Computed values

| Compound | Space group | Functional | Computed minimum direct band gap [eV] |
|---|---|---|---|
| zirconium disulfide (ZrS₂) | R-3m, no. 166 | r²SCAN+rVV10 | 1.885 |